{"formula": "Y2PdGa2", "sg": "P4/mbm", "xc": "DFT-r2SCAN", "remark": "elastically unstable", "ρ_calc [g/cm3]": 6.70}